1. SrMn2As2 [P-3m1]: BLYP net magnetization 0.00 μB/atom
2. orthorhombic intermetallic CoNiSn₂ [Pmm2, #25], +1.2% uniaxial strain along [100]: rVV10 net magnetization 0.09 μB/atom
3. rhombohedral bismuth ruthenium iron oxide BiRuFe₂O₆ [R3, #146], +5.4% shear strain between [0001] and [1-100]: PBE net magnetization 0.10 μB/atom
4. orthorhombic zinc nickel oxide ZnNi₂O₄ [Imma, #74]: PBEsol net magnetization 0.12 μB/atom
5. VTe2, sheet: r2SCAN (remark: doubtful) net magnetization 0.44 μB/atom
6. cubic intermetallic NiTi₂ [Fm3̄m, #225], on the lattice of NiCu2: PBE net magnetization 0.00 μB/atom
7. MnFeCo6 [P4/mmm]: PBE (remark: doubtful) net magnetization 1.67 μB/atom
8. Cu2FeMo2O8 [P-1]: r2SCAN net magnetization 0.00 μB/atom
9. FeNiGe2O6 [R-3]: LDA (remark: not the ground state) net magnetization 0.42 μB/atom
10. orthorhombic Cd₂AsVO₆ [Cmc2₁, #36]: PBE+U net magnetization 0.00 μB/atom
11. orthorhombic intermetallic FeCoNi₂ [Pmm2, #25], +2.4% biaxial strain in the (100) plane, other dimensions held: PBEsol net magnetization 1.39 μB/atom
12. orthorhombic intermetallic La₅Ni₆Ga₁₁ [Cmmm, #65]: PBE net magnetization 0.00 μB/atom